First-principles data

| formula | space group | theory | largest atom-resolved magnetic moment [μ_B] | μ_0M [T] | E(lowest non-FM order) − E(FM) [meV per magnetic atom] |
|---|---|---|---|---|---|
| Bi2Mn2O7 | No. 227 | DFT-r2SCAN | 2.50 | 0.00 | -25 |